Simulation summary

According to r²SCAN on HSE06 geometries, F replacing C in 3C-SiC (3C polytype, charge +2, spin 1/2, about C3v symmetry, nucleus: C with 4 Si at 1.87 to 1.89 Å, 4.53 Å from the atom with the most spin, mean of 3 alike) (remark: probably depends on the cell's size; in a test radical the isotropic part was over 25% off the all-electron value) has a ¹³C Fermi contact term a of 16.2 MHz and a ¹³C anisotropic hyperfine parameter b (A∥ = a + 2b) of 0.25 MHz.